Computed values

- fourth intermediate in the aqueous oxidation of the Si-H bond of SiH(NH2)2-H (a cluster model of hydrogen-rich nitride or polysilazane) by H2O2, 3 further explicit waters, etchant at 1 mol/L, multistep oxidation; at this point: adduct: B3LYP-D4/C-PCM Si(central)–H(leaving) bond length 1.506 Å